DFT results

With DFT-r2SCAN, we obtain for the (001) face of perovskite MgGeO3 (Pnma) (thickness t = 7.4 Å) a specific surface energy of 1.55 J m⁻².
Calculations on the (001) face of B1 HfN (thickness t = 4.5 Å) with WC (remark: doubtful: it includes the strain energy of another functional's geometry) yield a specific surface energy of 1.76 J m⁻².
Calculations on the (010) surface of LaYSc2O6 (Cm) (3.4 Å film) with DFT (LDA) yield a specific surface energy of 1.26 J m⁻².
With DFT-r2SCAN, we obtain for the (11-20) surface of Na2ClBr (R-3m) (8.0 Å film) a specific surface energy of 0.34 J m⁻².
With DFT-PBE, we obtain for the (001) surface of Co (Fm-3m) (5.2 Å film) (remark: doubtful: it includes the strain energy of another functional's geometry) a specific surface energy of 2.53 J m⁻². In the lab, Co (Fm-3m) shows a mean surface energy of 2.282 J/m² (high temperature, near melting point).
With DFT (LDA), we obtain for the (11-20) surface of HgZnS2 (P3m1) (5.9 Å film) (remark: doubtful: it includes the strain energy of another functional's geometry) a specific surface energy of 0.51 J m⁻².
Calculations on the (110) face of V5S4 (I4/m) (thickness t = 6.3 Å) with DFT-PBEsol yield a specific surface energy of 1.11 J m⁻².
With DFT-PBE, we obtain for the (010) face of AgSe (C2/c) (thickness t = 6.2 Å) (remark: doubtful: it includes the strain energy of another functional's geometry) a specific surface energy of 0.57 J m⁻².
Calculations on the (110) face of Hg2SeTe (Pmc2_1) (thickness t = 7.8 Å) with DFT-PBEsol yield a specific surface energy of 0.15 J m⁻².
With PBE+D3(BJ), we obtain for the (110) face of InP (thickness t = 10.5 Å) (remark: doubtful: it includes the strain energy of another functional's geometry) a specific surface energy of 0.81 J m⁻². Measurements on the (110) surface of InP (F-43m) find a surface energy of 0.86 J/m² (single crystal, (110) face, indentation bend fracture).
Calculations on the (11-20) face of InGdN2 (R-3m) (thickness t = 5.2 Å) with DFT-PBE yield a specific surface energy of 1.74 J m⁻².
With DFT-PBEsol, we obtain for the (0001) face of Ru (thickness t = 6.4 Å) (remark: doubtful: it includes the strain energy of another functional's geometry) a specific surface energy of 3.01 J m⁻².
Calculations on the (001) face of Al4Co3 (C2/m) (thickness t = 4.5 Å) with DFT-PBEsol yield a specific surface energy of 1.87 J m⁻².
With MACE-MPA-0 (machine-learned potential), we obtain for the (100) face of GaBaLiP2 (I-4m2) (thickness t = 7.9 Å) a specific surface energy of 0.63 J m⁻².
Calculations on the (11-20) face of In2PSb (P3m1) (thickness t = 8.9 Å) with DFT-r2SCAN (remark: doubtful: it includes the strain energy of another functional's geometry) yield a specific surface energy of 0.39 J m⁻².
With MACE-MPA-0 (machine-learned potential), we obtain for the (001) surface of Tc (Fm-3m) (15.5 Å film) a specific surface energy of 2.59 J m⁻².